First-principles data

Calculations on Re at the Ge position (6-fold site) in gamma-Ge3N4 (Fd-3m) (1 out of 12) with r2SCAN+rVV10 (remark: doubtful: it includes the strain energy of another functional's geometry) yield a ΔE_sub of 1.61 eV.

Calculations on Sb at the Bi position (3-fold site) in Bi4As3 (R-3m) (1 out of 16) with PBEsol (remark: doubtful: it relaxed to a cell whose proportions differ from the given one's by over 8%) yield a ΔE_sub of 0.05 eV.